Simulation summary

rVV10 predicts that Pb substituting for In (site 1 of 6) in In3AlN4 (P3m1) (1 in 18) has a computed gap between filled and empty levels of 0.000 eV.
PBEsol predicts that the InAl<sub>2</sub>BAs<sub>4</sub> (11-20) surface (R3m) (5.9 Å thin film) has a surface energy of 0.5 J/m2.
PBEsol gives As substituting for Se (site 2 of 3) in a sheet of Mo2SSe3 (1 in 18) (remark: doubtful) a work function of 5.7 eV.
HSE06 predicts that the In<sub>5</sub>AsSb<sub>4</sub> (11-20) surface (R-3m) (8.4 Å thin film) has a density of states within about 0.2 eV of the Fermi level of 0.461 states/eV per atom.
r2SCAN+D3(BJ) predicts that neutral antisite S on the Sn sublattice in 2H-SnS<sub>2</sub> (27 atoms per supercell) has a mean outward shift of the defect site's first shell of neighbours of -0.095 Å and a largest shift of a host atom of 0.099 Å.
PBEsol gives Sc<sub>4</sub>VFe<sub>3</sub>O<sub>12</sub> (P-1) a density of states within about 0.4 eV of the Fermi level of 0.543 states/eV per atom, a spin polarisation near the Fermi level of -1.51 % and a largest spin moment on one atom of 0.789 μB.
r2SCAN50 predicts that substitutional Ta on the Hf site in MnHfF<sub>6</sub> (Fm-3m) (1 out of 4) has a net spin moment of the cell of 21 μB and a largest spin moment on one atom of 4.714 μB.
r2SCAN gives the Ir<sub>8</sub>Pt (101) surface (I4/mmm) (6.9 Å thin film) a density of states within about 0.2 eV of the Fermi level of 1.304 states/eV per atom.
r2SCAN predicts that Zr5VRu4 (P4/mmm) (remark: not the ground state; doubtful) has a lattice constant a of 3.251 Å, a lattice constant c of 16.54 Å, a density of 8.656 g/cm³, a mean distance to the nearest neighbour of 2.821 Å and a shortest distance between two atoms of 2.802 Å.
AM05 predicts that a neutral Zn vacancy in Cd3ZnS2Te2 (P3m1) (32-atom cell, from the pure elements) (remark: doubtful: it includes the strain energy of another functional's geometry) has a formation energy of 2.5 eV.
r2SCAN+D3(BJ) predicts that substitutional Si on the Ge site in K<sub>3</sub>H<sub>2</sub>GeNO<sub>3</sub> (P-1) (1 out of 4) (remark: doubtful: it includes the strain energy of another functional's geometry) has a substitution energy of -3.4 eV.
HSE06 predicts that the ZrHgS<sub>2</sub> (100) surface (C2/c) (6.2 Å thin film) has an ionization energy of 5.8 eV.
r2SCAN gives the LaCo<sub>4</sub>B<sub>4</sub> (001) surface (P4<sub>2</sub>/n) (5.6 Å thin film) a density of states within about 0.2 eV of the Fermi level of 0.721 states/eV per atom.
HSE06 gives a neutral missing N atom (site 2 of 2) in TaWN (P31m) (vs. pure elements, 27 atoms/cell) (remark: doubtful: it includes the strain energy of another functional's geometry) a formation energy of 2.2 eV.
optB88-vdW gives the Pd<sub>2</sub>CuIn (100) surface (I4/mmm) (8.1 Å thin film) a work function of 4.7 eV.
r2SCAN predicts that the NbRh<sub>8</sub> (001) surface (I4/mmm) (5.7 Å thin film) has a surface energy of 2.7 J/m2.
MACE-MPA-0 (machine-learned potential) predicts that substitutional Si on the Al site in YAlGeO<sub>5</sub> (Pbam) (1 out of 4) has a substitution energy of 1.6 eV.
LDA predicts that a (001) thin film of Ca<sub>2</sub>In<sub>2</sub>Bi<sub>3</sub> (approximately 10 Å in thickness, {0001}-oriented in the parent hexagonal frame, cadmium in place of the outermost indium) has a density of states within about 0.2 eV of the Fermi level of 0.610 states/eV per atom.
r2SCAN+rVV10 predicts that Bi substituting for Te in Cu4TiTe4 (I-42m) (1 in 16) (remark: doubtful) has a net spin moment of the cell of 0.333 μB and a largest spin moment on one atom of 0.152 μB.
LDA (VWN) predicts that substitutional vanadium on the Sn site in 1T-SnSe<sub>2</sub> (P-3m1) (25% V doping) has a net spin moment of the cell of 0.985 μB and a largest spin moment on one atom of 0.950 μB.
HSE06 gives a (001) thin film of TaNb<sub>11</sub> (ca. 15 Å thick, outermost niobium exchanged for tungsten) a work function of 4.0 eV.
r2SCAN predicts that Sr<sub>6</sub>SiGeN<sub>6</sub> (R3) has a formation energy of -1.0 eV/atom.
AM05 gives substitutional Au on the Fe site in L12 Ni<sub>3</sub>Fe (Pm-3m) (1 out of 8) a density of states within about 0.4 eV of the Fermi level of 0.912 states/eV per atom, a spin polarisation near the Fermi level of -56.73 %, a net spin moment of the cell of 34.25 μB and a largest spin moment on one atom of 2.882 μB.
PBEsol predicts that the Heusler MnRu<sub>2</sub>Sn (110) surface (8.7 Å thin film) (remark: not the ground state) has a surface energy of 2.1 J/m2.
PBEsol gives LaLu<sub>3</sub>Cr<sub>4</sub>C<sub>2</sub>Si<sub>4</sub> (Amm2) a formation energy of -0.5 eV/atom.
r2SCAN predicts that Ag2In2SeTe3 (C2) has a mean electron effective mass of 0.06 m_e.
r2SCAN gives Y<sub>6</sub>AsSb<sub>5</sub> (C2/m) a formation energy of -1.5 eV/atom.
r2SCAN predicts that the (10-10) surface of delafossite AgAlO2 (R-3m) (5.8 Å film) has a surface energy of 2.6 J/m2.
HSE06 predicts that a neutral O vacancy (next to 1 In, 1 Mo and 1 Sb) in MoIn2SbO8 (Cmmm) (24-atom cell) (remark: not the ground state) has a computed widest gap near the Fermi level of 1.829 eV, a computed gap between filled and empty levels of 1.829 eV, a net spin moment of the cell of 2 μB and a largest spin moment on one atom of 0.598 μB.
mBEEF gives the neutral B interstitial in HfRhAs (Pnma) (24 atoms per supercell) a density of states within about 0.4 eV of the Fermi level of 0.352 states/eV per atom.
LDA predicts that substitutional Mo on the Ir site in L12 NbIr<sub>3</sub> (1 out of 24) (remark: doubtful: it includes the strain energy of another functional's geometry) has a substitution energy of 0.9 eV.
LDA gives the HT-TiPtGe (010) surface (Pnma) (7.7 Å thin film) a density of states within about 0.2 eV of the Fermi level of 0.831 states/eV per atom.